Calculated properties

When HgCdTe2 (space group I-42d) is calculated with r2SCAN+rVV10, the magnetic moment per atom is 0.00 μB per atom.
We ran DFT (r2SCAN) on Li3Hg (space group I-43m) and found that its mass density is 5.14 g/cm3, its E_compound − E_competing phases is 43 meV atom⁻¹, its E_coh per atom is 1.54 eV atom⁻¹ and its N(E_F) is 0.31 per eV per atom.
When MnZnP (space group P4/nmm) is calculated with DFT (r2SCAN), the mean atomic volume is 14.4 Å³ per atom.
When Na2CrMoS4 (space group P2/c) is calculated with DFT (r2SCAN), the mass density is 3.67 g/cm3 and the E_coh per atom is 4.02 eV atom⁻¹.